Simulation summary

compound	symmetry	theory	calculated minimum direct energy gap [eV]
RbMgVBr₆	C2, monoclinic	DFT-HSE06	2.67
Rb₃UNp₂Se₆	C2/m, monoclinic	DFT-HSE06	1.06